Computed values

compound; method; shortest Ag-Ag distance [Å]
Σ5 (001) twist grain boundary in fcc Ag; r2SCAN; 2.70